Tc2BeSi2 (I4/mmm)
functional: anisotropic Eliashberg theory in r2SCAN
anisotropic Eliashberg T$_{c}$ (r2SCAN): 20.8 K

hexagonal LiAlB$_{4}$ (P6/mmm, hexagonal)
functional: anisotropic Eliashberg theory in r2SCAN
anisotropic Eliashberg T$_{c}$ (r2SCAN): 23.8 K

tetragonal Re$_{2}$OsSi$_{2}$ (I4/mmm, tetragonal)
functional: anisotropic Eliashberg theory in r2SCAN
anisotropic Eliashberg T$_{c}$ (r2SCAN): 0.6 K

orthorhombic Ba$_{2}$Sr$_{2}$Sn$_{3}$Si (Imm2, orthorhombic)
functional: anisotropic Eliashberg theory in r2SCAN
anisotropic Eliashberg T$_{c}$ (r2SCAN): 0.0 K

Y3Sc6Tl2PbC3 (C2/m)
functional: anisotropic Eliashberg theory in r2SCAN
anisotropic Eliashberg T$_{c}$ (r2SCAN): 0.0 K

CsCl-type TiRu
functional: anisotropic Eliashberg theory in r2SCAN
anisotropic Eliashberg T$_{c}$ (r2SCAN): 0.0 K
measured: superconducting temperature = 1.07 K (B2)

rhombohedral Ba$_{2}$Pt (R$\bar{3}$m, rhombohedral)
functional: anisotropic Eliashberg theory in r2SCAN
anisotropic Eliashberg T$_{c}$ (r2SCAN): 0.0 K

hexagonal Co$_{2}$AsTe$_{2}$ (P6$_{3}$/mmc, hexagonal)
functional: anisotropic Eliashberg theory in r2SCAN
anisotropic Eliashberg T$_{c}$ (r2SCAN): 1.2 K

Hf3Rh3Ge2Si (P-62m)
functional: anisotropic Eliashberg theory in r2SCAN
anisotropic Eliashberg T$_{c}$ (r2SCAN): 6.4 K

tetragonal CaPdH (P4/mmm, tetragonal)
functional: anisotropic Eliashberg theory in r2SCAN
anisotropic Eliashberg T$_{c}$ (r2SCAN): 0.8 K

cubic LiCuSb (F$\bar{4}$3m, cubic)
functional: anisotropic Eliashberg theory in r2SCAN
anisotropic Eliashberg T$_{c}$ (r2SCAN): 0.0 K

hexagonal SrRh$_{3}$B$_{2}$ (P6/mmm, hexagonal)
functional: anisotropic Eliashberg theory in r2SCAN
anisotropic Eliashberg T$_{c}$ (r2SCAN): 0.0 K

hexagonal NaSn$_{2}$ (P6/mmm, hexagonal)
functional: anisotropic Eliashberg theory in r2SCAN
anisotropic Eliashberg T$_{c}$ (r2SCAN): 4.3 K

tetragonal CeRhPt$_{4}$Si (P4/mmm, tetragonal)
functional: anisotropic Eliashberg theory in r2SCAN
anisotropic Eliashberg T$_{c}$ (r2SCAN): 0.0 K